Calculated properties

ordered Rb₀.₅Li₀.₅F in C2/c, (010) facet, 2 Li termination above F | DFT-r2SCAN | specific surface energy: 0.3 J/m^2
Sr2NbO3N in Cmcm, (001) surface, ending in half a plane of ON over Sr2NbO2 | DFT-r2SCAN | specific surface energy: 1.1 J/m^2
EuPt₂ in Fd3̄m, (111) facet, half a plane of Pt termination above Eu | DFT-r2SCAN | specific surface energy: 1.4 J/m^2
diyttrium carbide in P3̄m1, (0001) facet, Y termination above C | r²SCAN+rVV10 | specific surface energy: 0.9 J/m^2
AgPdSc₄Zn₂ in R3̄m, (101̄1) facet, half a plane of Ag termination above Sc | DFT-r2SCAN | specific surface energy: 1.5 J/m^2
AlCo₂Si₂ in P3̄m1, (101̄0) facet, half a plane of Al termination above CoSi | DFT-r2SCAN | specific surface energy: 1.9 J/m^2
S₄Ti₃ in P6₃/m, (303̄1) facet, S (out of TiS₂) termination above TiS (out of TiS₂) and S | DFT-r2SCAN | specific surface energy: 0.8 J/m^2
CsCeF5 in P21/c, (10-1) surface, ending in F (out of 3 F) over F, half a plane of F, 2 F, F, CsCeF3, Cs2Ce2F2, CsCeF3, F, 2 F and 3 F | DFT-r2SCAN | specific surface energy: 0.3 J/m^2
ZrCrSi in Pnma, (001) surface, ending in Zr over Si | DFT-r2SCAN | specific surface energy: 2.4 J/m^2
Sr3Ga2As4 in C2/c, (110) surface, ending in As over Ga | r²SCAN+rVV10 | specific surface energy: 0.8 J/m^2
BaFe3(PO4)3 in Imma, (010) surface, ending in half a plane of O over half a plane of BaPO2, half a plane of O and FeO2 | r²SCAN+U | specific surface energy: 0.6 J/m^2
olivine-type Ca₂S₄Sn, (100) facet, Ca termination above 2 S | r²SCAN+rVV10 | specific surface energy: 0.7 J/m^2
Ga₅La₃MnO₁₄ in P321, (101̄0) facet, O termination above La | r²SCAN+U | specific surface energy: 1.1 J/m^2
F₆GaMo in R3̄, (101̄4) facet, F termination above F and GaMoF₂ | r²SCAN+U | specific surface energy: 1.0 J/m^2
nickelpicromerite (K₂Ni(SO₄)₂·6H₂O), (001) facet, H termination above half a plane of H, OH, 2 O, KH and SO₂H | r²SCAN+U | specific surface energy: 0.4 J/m^2
ordered In₀.₅Ga₀.₅Bi in I4̄2d, (001) facet, half a plane of Bi termination above InGa | r²SCAN+rVV10 | specific surface energy: 0.6 J/m^2